Calculated properties

| Crystal | Symmetry | Functional | Remark | Resistivity at 600 K by DMFT [μΩ cm] | Paramagnet's Seebeck coefficient at 600 K by DMFT [μV/K] |
|---|---|---|---|---|---|
| ZrCo3Ge2 | C2/m | r²SCAN+DMFT at 600 K with a fixed double counting, paramagnetic, with an assumed rate for phonons | with mostly assumed scattering | 141 | 0.0 |